First-principles data

[r2SCAN] RuF2I2 (space group Cmmm): magnetic moment = 0.00 μB per atom
[EAM (force field)] Co3Pd4Ni (space group Pmm2), -0.5% axial strain in the [010] direction: volume = 13.1 Å³ per atom
[HSE06] KAu2PSe4 (space group I222): formation energy = -0.43 eV per atom
[PBEsol+U+SOC] CeLu2In3 (space group P4/mmm): magnetic moment = 0.17 μB per atom
[HSE06+D3(BJ)] C18H14N2S4 (space group P21/c), +0.5% biaxial strain in the (100) plane: computed band gap = 3.01 eV
[r2SCAN-L] Pt6AgAu (space group P4/mmm), +1.5% biaxial strain in the (001) plane: density of states within about 0.2 eV of the Fermi level = 0.957 states/eV per atom, mean in-plane stress, positive in tension = 2.434 GPa
[PBEsol] BeZnSn2As4 (space group I-42m): formation energy = -0.15 eV per atom
[AM05] TaMoCo3Cu (space group R3m) (remark: doubtful: the result may owe much to the strain of another method's geometry): magnetic moment = 0.49 μB per atom
[LDA] ordered TiSe1.5Te0.5 (space group P3m1) (remark: doubtful: it includes the strain energy of another functional's geometry): formation energy = -0.89 eV per atom
[LDA] AgC6F5 (space group Cmcm), +2.25% shear strain between [001] and [100]: hole mass (harmonic mean over directions) = 1.052 m_e
[PET-MAD-S 1.6 (machine-learned potential)] LaRuSn (space group P4/nmm): lowest optical phonon at the zone centre (negative if imaginary) = 70.26 cm⁻¹
[PET-MAD-S 1.6 (machine-learned potential)] ordered Sn0.5Ge0.5AlP2 (space group Amm2), Amm2-ordered, unlike-pair fraction 100%: transverse speed of sound in a polycrystal = 3.035 km/s, elastic Debye temperature = 361.5 K
[r2SCAN] CoNi2Si4 (space group R-3m): elastic constant C33 = 337.9 GPa, elastic constant C44 = 114.4 GPa, Poisson's ratio (Hill average) = 0.326, longitudinal speed of sound in a polycrystal = 7.054 km/s, transverse speed of sound in a polycrystal = 3.586 km/s, elastic Debye temperature = 512.9 K
[MACE-MPA-0+D3(BJ) (machine-learned potential)] Mg2NaAlSe4 (space group I-42m) (remark: doubtful: it relaxed to a cell whose proportions differ from the given one's by over 8%): lowest optical phonon at the zone centre (negative if imaginary) = 67.43 cm⁻¹
[r2SCAN] Hf2NbMo3 (space group R-3m), -1% equibiaxial strain in (0001): lattice constant a = 5.297 Å, lattice constant c = 13.46 Å, density = 11.24 g/cm³, mean distance to the nearest neighbour = 2.814 Å, shortest distance from Nb to its first shell of neighbours = 2.715 Å, longest distance from Nb to its first shell of neighbours = 2.715 Å
[mBJ] YScCu2O4 (space group P-3m1) (remark: doubtful): hole mass (harmonic mean over directions) = 4.180 m_e
[vdW-DF-cx] B2 yttrium monoantimonide: density of states within about 0.2 eV of the Fermi level = 0.936 states/eV per atom
[LDA] LaHBrI (space group P-3m1): formation energy = -1.77 eV per atom
[PBEsol] Mn2AlGa (space group P4/mmm) (remark: without LO-TO splitting): highest zone-center phonon = 339 cm⁻¹
[r2SCAN+SOC] ScTi3Bi2P2 (space group P-6m2), P3m1-ordered, unlike-pair fraction 28% (remark: doubtful: a label or description may not fit the structure that was computed): density of states within about 0.4 eV of the Fermi level = 0.637 states/eV per atom, energy relative to the P3m1 order with 24% unlike pairs = 0.083 meV/atom
[OFR2] Sr2PtCoSi2 (space group P-4m2), +0.8% equibiaxial strain in (001): volume = 23.2 Å³ per atom
[r2SCAN] Y6Ir4AgAu (space group I4/mmm): formation energy = -0.82 eV per atom
[HSE06] Au8Zn2Mg (space group C2/m): density of states within about 0.4 eV of the Fermi level = 0.215 states/eV per atom
[MACE-MPA-0 (machine-learned potential)] PdNi2Si4 (space group R-3m): volume = 13.9 Å³ per atom